{"formula": "C14H15N5S2", "sg": "P-1", "xc": "r²SCAN+rVV10 shifted to the HSE06 gap", "direct-transition absorption onset at α = 1 × 10⁴ cm⁻¹ [eV]": 3.00, "calculated energy difference ΔE (absorption onset minus band gap) [eV]": 0.04, "direct-transition absorption onset at α = 10 × 10⁴ cm⁻¹ [eV]": 3.04, "α_direct at λ = 589 nm [per μm]": 0.00, "ideal PCE at 0.5 μm absorber thickness (direct transitions only) [%]": 4.0}
{"formula": "TbN3O9", "sg": "P21/c", "xc": "r²SCAN+rVV10 shifted to the HSE06 gap", "remark": "4f levels left out", "direct-transition absorption onset at α = 1 × 10⁴ cm⁻¹ [eV]": 5.54, "calculated energy difference ΔE (absorption onset minus band gap) [eV]": 0.19, "direct-transition absorption onset at α = 10 × 10⁴ cm⁻¹ [eV]": 5.93, "α_direct at λ = 589 nm [per μm]": 0.00, "ideal PCE at 0.5 μm absorber thickness (direct transitions only) [%]": 0.0}
{"formula": "UCaKBr6", "sg": "P-31c", "xc": "r²SCAN+U shifted to the HSE06 gap", "direct-transition absorption onset at α = 1 × 10⁴ cm⁻¹ [eV]": 3.27, "calculated energy difference ΔE (absorption onset minus band gap) [eV]": 0.01, "direct-transition absorption onset at α = 10 × 10⁴ cm⁻¹ [eV]": 3.57, "α_direct at λ = 589 nm [per μm]": 0.00, "ideal PCE at 0.5 μm absorber thickness (direct transitions only) [%]": 2.2}
{"formula": "Zn7Ba6F26", "sg": "C2/m", "xc": "r²SCAN shifted to the HSE06 gap", "direct-transition absorption onset at α = 1 × 10⁴ cm⁻¹ [eV]": 8.15, "calculated energy difference ΔE (absorption onset minus band gap) [eV]": 1.17, "direct-transition absorption onset at α = 10 × 10⁴ cm⁻¹ [eV]": 8.81, "α_direct at λ = 589 nm [per μm]": 0.00, "ideal PCE at 0.5 μm absorber thickness (direct transitions only) [%]": 0.0}
{"formula": "Fe2K6O5", "sg": "Cm", "xc": "r²SCAN+U shifted to the HSE06 gap", "direct-transition absorption onset at α = 1 × 10⁴ cm⁻¹ [eV]": 3.00, "calculated energy difference ΔE (absorption onset minus band gap) [eV]": 0.24, "direct-transition absorption onset at α = 10 × 10⁴ cm⁻¹ [eV]": 3.55, "α_direct at λ = 589 nm [per μm]": 0.00, "ideal PCE at 0.5 μm absorber thickness (direct transitions only) [%]": 4.7}
{"formula": "NiMg30BaO32", "sg": "P4/mmm", "xc": "r²SCAN+U shifted to the HSE06 gap", "direct-transition absorption onset at α = 1 × 10⁴ cm⁻¹ [eV]": 5.28, "calculated energy difference ΔE (absorption onset minus band gap) [eV]": 0.56, "direct-transition absorption onset at α = 10 × 10⁴ cm⁻¹ [eV]": 6.61, "α_direct at λ = 589 nm [per μm]": 0.00, "ideal PCE at 0.5 μm absorber thickness (direct transitions only) [%]": 0.0}
{"formula": "FrRb2SiF7", "sg": "P4/mbm", "xc": "r²SCAN shifted to the HSE06 gap", "direct-transition absorption onset at α = 1 × 10⁴ cm⁻¹ [eV]": 7.68, "calculated energy difference ΔE (absorption onset minus band gap) [eV]": 0.45, "direct-transition absorption onset at α = 10 × 10⁴ cm⁻¹ [eV]": 9.79, "α_direct at λ = 589 nm [per μm]": 0.00, "ideal PCE at 0.5 μm absorber thickness (direct transitions only) [%]": 0.0}
{"formula": "ordered RbI0.6Br0.4", "sg": "C2/m", "xc": "r²SCAN+rVV10 shifted to the HSE06 gap", "direct-transition absorption onset at α = 1 × 10⁴ cm⁻¹ [eV]": 4.93, "calculated energy difference ΔE (absorption onset minus band gap) [eV]": 0.06, "direct-transition absorption onset at α = 10 × 10⁴ cm⁻¹ [eV]": 5.93, "α_direct at λ = 589 nm [per μm]": 0.00, "ideal PCE at 0.5 μm absorber thickness (direct transitions only) [%]": 0.0}
{"formula": "MoAlO3", "sg": "P21/m", "xc": "r²SCAN+U shifted to the HSE06 gap", "direct-transition absorption onset at α = 1 × 10⁴ cm⁻¹ [eV]": 3.46, "calculated energy difference ΔE (absorption onset minus band gap) [eV]": 0.42, "direct-transition absorption onset at α = 10 × 10⁴ cm⁻¹ [eV]": 3.84, "α_direct at λ = 589 nm [per μm]": 0.00, "ideal PCE at 0.5 μm absorber thickness (direct transitions only) [%]": 1.8}
{"formula": "PbCaNa2F8", "sg": "Pmmm", "xc": "r²SCAN shifted to the HSE06 gap", "direct-transition absorption onset at α = 1 × 10⁴ cm⁻¹ [eV]": 3.99, "calculated energy difference ΔE (absorption onset minus band gap) [eV]": 0.87, "direct-transition absorption onset at α = 10 × 10⁴ cm⁻¹ [eV]": 4.40, "α_direct at λ = 589 nm [per μm]": 0.00, "ideal PCE at 0.5 μm absorber thickness (direct transitions only) [%]": 0.1}
{"formula": "HgC4N2H4Br2", "sg": "Imma", "xc": "r²SCAN+rVV10 shifted to the HSE06 gap", "direct-transition absorption onset at α = 1 × 10⁴ cm⁻¹ [eV]": 3.28, "calculated energy difference ΔE (absorption onset minus band gap) [eV]": 0.25, "direct-transition absorption onset at α = 10 × 10⁴ cm⁻¹ [eV]": 3.90, "α_direct at λ = 589 nm [per μm]": 0.00, "ideal PCE at 0.5 μm absorber thickness (direct transitions only) [%]": 2.3}
{"formula": "USrTlCl6", "sg": "P-31c", "xc": "r²SCAN+U shifted to the HSE06 gap", "direct-transition absorption onset at α = 1 × 10⁴ cm⁻¹ [eV]": 3.12, "calculated energy difference ΔE (absorption onset minus band gap) [eV]": 0.01, "direct-transition absorption onset at α = 10 × 10⁴ cm⁻¹ [eV]": 3.46, "α_direct at λ = 589 nm [per μm]": 0.00, "ideal PCE at 0.5 μm absorber thickness (direct transitions only) [%]": 3.2}
{"formula": "V3InBa2O11", "sg": "P21/c", "xc": "r²SCAN shifted to the HSE06 gap", "direct-transition absorption onset at α = 1 × 10⁴ cm⁻¹ [eV]": 4.71, "calculated energy difference ΔE (absorption onset minus band gap) [eV]": 0.07, "direct-transition absorption onset at α = 10 × 10⁴ cm⁻¹ [eV]": 5.04, "α_direct at λ = 589 nm [per μm]": 0.00, "ideal PCE at 0.5 μm absorber thickness (direct transitions only) [%]": 0.0}
{"formula": "ReBaCl6", "sg": "R-3", "xc": "r²SCAN+rVV10 shifted to the HSE06 gap", "direct-transition absorption onset at α = 1 × 10⁴ cm⁻¹ [eV]": 3.06, "calculated energy difference ΔE (absorption onset minus band gap) [eV]": 0.16, "direct-transition absorption onset at α = 10 × 10⁴ cm⁻¹ [eV]": 3.25, "α_direct at λ = 589 nm [per μm]": 0.00, "ideal PCE at 0.5 μm absorber thickness (direct transitions only) [%]": 2.7}
{"formula": "C3H7NO4", "sg": "Pna21", "xc": "r²SCAN+rVV10 shifted to the HSE06 gap", "direct-transition absorption onset at α = 1 × 10⁴ cm⁻¹ [eV]": 5.00, "calculated energy difference ΔE (absorption onset minus band gap) [eV]": 0.08, "direct-transition absorption onset at α = 10 × 10⁴ cm⁻¹ [eV]": 5.08, "α_direct at λ = 589 nm [per μm]": 0.00, "ideal PCE at 0.5 μm absorber thickness (direct transitions only) [%]": 0.0}
{"formula": "Sr2Fe3SbP6O24", "sg": "R3", "xc": "r²SCAN+U shifted to the HSE06 gap", "direct-transition absorption onset at α = 1 × 10⁴ cm⁻¹ [eV]": 4.12, "calculated energy difference ΔE (absorption onset minus band gap) [eV]": 0.12, "direct-transition absorption onset at α = 10 × 10⁴ cm⁻¹ [eV]": 4.36, "α_direct at λ = 589 nm [per μm]": 0.00, "ideal PCE at 0.5 μm absorber thickness (direct transitions only) [%]": 0.0}